DFT results

In3Ni2 (#164), +2% isotropic strain within the (11-20) plane
functional: r²SCAN
remark: doubtful
energy relative to the unstrained structure: 7.874 meV/atom